Computed values

Zn2Cd4Se3Te3 [Cm] by PBEsol -> bulk modulus 49 GPa
rhombohedral Ge4SeS3 [#160] by rVV10 -> bulk modulus 40 GPa
triclinic TiSnSiO6 [#1] by rigid-ion Morse (force field) -> bulk modulus 59 GPa
Sn2S3Te [R-3m] by PBEsol -> bulk modulus 37 GPa
orthorhombic CdHg3STe3 [#25] by r²SCAN+D4 -> bulk modulus 45 GPa
rhombohedral MoSeTe [#160] by LDA -> bulk modulus 50 GPa
orthorhombic SiSn [#51] by PET-OMat-S (machine-learned potential) -> bulk modulus 52 GPa
orthorhombic Pt2InAs [#31] by PET-OMAD-S (machine-learned potential) -> bulk modulus 144 GPa
cubic CdCuAl4O8 [#216] by SevenNet-0 (machine-learned potential) -> bulk modulus 180 GPa
monoclinic Al5SbPAs3 [#8] by GFN1-xTB (tight binding) -> bulk modulus 69 GPa
TaNbN2 [Pc] by r²SCAN -> bulk modulus 345 GPa
trigonal W3MoB8 [#156] by PET-OMat-S (machine-learned potential) -> bulk modulus 325 GPa
trigonal HfSiC2 [#156] by SevenNet-0 (machine-learned potential) -> bulk modulus 196 GPa
cubic YTh3N4 [#221] by PET-MAD-S 1.6 (machine-learned potential) -> bulk modulus 161 GPa
monoclinic SnSi5N8 [#6] by PBEsol -> bulk modulus 184 GPa
orthorhombic GeSnSiN4 [#24] by SevenNet-l3i5 (machine-learned potential) -> bulk modulus 176 GPa
monoclinic Cd5HgSe3Te3 [#8] by PBEsol -> bulk modulus 46 GPa
cubic Zn4Te3Se [#215] by SevenNet-0 (machine-learned potential) -> bulk modulus 44 GPa
monoclinic Ge3SnSi2N8 [#6] by MACE-MPA-0 (machine-learned potential) -> bulk modulus 163 GPa
monoclinic SnGeSi6O16 [#5] by SevenNet-0 (machine-learned potential) -> bulk modulus 14 GPa
rhombohedral PtCoOSe [#160] by PET-OMAD-S (machine-learned potential) -> bulk modulus 165 GPa
KRbAl2Ge2O8 [P3] by MACE-MPA-0 (machine-learned potential) (remark: doubtful: the cell is unstable against strain in DFT) -> bulk modulus 56 GPa
tetragonal Ga2SbP [#115] by PET-OMat-S (machine-learned potential) -> bulk modulus 56 GPa
trigonal Al3InC2O2 [#156] by SevenNet-0 (machine-learned potential) -> bulk modulus 136 GPa